r2SCAN+U, with Eu³⁺ and U = 5 eV gives trigonal RbEuHf₂O₆ (space group P-31m, No. 162) (U: 5, valence: 3) a position of the highest occupied 4f level (r2SCAN+U) of -2.7 eV and a position of the lowest unoccupied 4f level (r2SCAN+U) of 2.9 eV.

r2SCAN+U, with Ce³⁺ and U = 5 eV predicts that orthorhombic Ce₂AlB₉ (space group Cmmm, No. 65) (U: 5, valence: 3) has a position of the highest occupied 4f level (r2SCAN+U) of -3.7 eV and a position of the lowest unoccupied 4f level (r2SCAN+U) of 1.9 eV.

r2SCAN+U, with Eu³⁺ and U = 5 eV gives tetragonal EuOI (europium(III) oxyiodide) (space group P4/nmm, No. 129) (U: 5, valence: 3) a position of the highest occupied 4f level (r2SCAN+U) of -5.0 eV and a position of the lowest unoccupied 4f level (r2SCAN+U) of 0.8 eV.

r2SCAN+U, with Sm³⁺ and U = 5 eV predicts that SmBiO (space group P4/nmm) (U: 5, valence: 3) has a position of the highest occupied 4f level (r2SCAN+U) of -4.8 eV and a position of the lowest unoccupied 4f level (r2SCAN+U) of 0.1 eV.

r2SCAN+U, with Gd³⁺ and U = 5 eV gives orthorhombic Gd₂MnFeC₄ (space group Pmm2, No. 25) (U: 5, valence: 3) a position of the highest occupied 4f level (r2SCAN+U) of -7.8 eV and a position of the lowest unoccupied 4f level (r2SCAN+U) of 3.9 eV.

r2SCAN+U, with Yb³⁺ and U = 5 eV predicts that zircon-type ytterbium orthoarsenate (U: 5, valence: 3) has a position of the highest occupied 4f level (r2SCAN+U) of -2.8 eV and a position of the lowest unoccupied 4f level (r2SCAN+U) of 3.3 eV.

r2SCAN+U, with Gd³⁺ and U = 5 eV predicts that monoclinic GdBi₃O₆ (space group P2/c, No. 13) (U: 5, valence: 3) has a position of the highest occupied 4f level (r2SCAN+U) of -5.1 eV and a position of the lowest unoccupied 4f level (r2SCAN+U) of 6.9 eV.